Computed values

Calculations on the (110) surface of WAl [Fd-3m] (8.8 Å film) with LDA yield a workfunction of 4.70 eV.